With optB88-vdW//rev-vdW-DF2, we obtain for the reaction Rh(CH2CHCH2)(CO)* → Rh(CH2CHCH2)* + CO* on Si-terminated MnP-type RhSi(011) (axes b < a < c) precovered with 15.2 Si per nm² (1.58 nm² cell) (remark: this method puts whole depositions too far uphill; the surface itself rearranges) a ΔE_rxn (species adsorbed separately) of -0.20 eV. With r²SCAN, we obtain for the aluminum-silicon pair (Al_In–Si_In) in bixbyite In₂O₃ (#206) (charge +1, C1 symmetry, atom: the defect's Al, with 5 O as neighbours) (remark: the structure may be metastable in r2SCAN; the defect has a further local mode, which wasn't calculated) a single-atom spring constant k_max along the stiffest direction with all other atoms clamped of 19.2 eV/Å², an on-site force constant along the intermediate principal axis (all other atoms fixed) of 17.1 eV/Å² and a self-force constant along the softest principal axis with the rest of the lattice frozen of 12.2 eV/Å². Calculations on acetylacetone (enol) adsorbed on GaN(0001), with three F for every four top Ga atoms (coverage 0.95 per nm², intact) with rev-vdW-DF2//r²SCAN+rVV10 (remark: not checked against measurements; the slab has an unscreened polarization field; a bond of the surface opens) yield an adsorption energy E_ads (negative = exothermic) of -2.39 eV. Calculations on TiF₄ at Al-terminated TiAl(110) (γ phase) precovered by 8.8 H per nm² (1.37 nm² cell) with RPBE//rev-vdW-DF2 (remark: the same calculation in rev-vdW-DF2 missed its lab check on clean surfaces) yield an E_ads (negative if bound) of -1.78 eV and a ΔE_ads relative to the clean surface (positive = weaker adsorption) of -0.29 eV. Calculations on the reaction Ti(NMe2)4 → Ti(NMe2)3* + NMe2* (dissociative adsorption) on clean Cu(100) (1.01 nm² cell) with r²SCAN+rVV10 (remark: crowded by its periodic images) yield a transition-state Bader charge of the reacting Cu atom of 0.09 e, a transition-state Bader charge of the reacting Ti atom of 1.91 e and a transition-state Bader charge of the reacting N atom of -1.15 e. With B3LYP-D4/C-PCM, we obtain for the third transition state in the aqueous cleavage of the Si-O bond of Si(OSi(OH)3)F2-OSi(OH)3 (a cluster model of SiO2) by HF2⁻ (3 further explicit waters, etchant at 1 mol/L, associative path; at this point: H transfer) a Si(central)–O(leaving) bond length of 1.872 Å and an unsigned wavenumber of the imaginary mode of 584 cm-1. With ωB97X-D3(BJ), we obtain for the gas-phase protolysis Ir(EtCp)(CO)2 + CH3OH → Ir(CH3O)(CO)2 + EtCpH (EtCpH: 1-ethylcyclopentadiene) a r_Ir–O (new bond in product 1) of 1.88 Å, a Mayer bond order of the new Ir-O bond in the first product of 0.92, a partial atomic charge (Hirshfeld) on Ir in product 1 of 0.15 e, a new H–C bond length in the second product of 1.11 Å and a Mayer bond order of the second product's new hydrogen–carbon bond of 0.92. Calculations on an adsorbed Ta monomer on Au(111) stretched biaxially by 1.5% with r²SCAN+rVV10 (remark: this method missed its lab check on metal adatoms; one such structure, met by chance) yield an adsorption energy referenced to the free atom, for the incorporated or reconstructed state of -6.283 eV.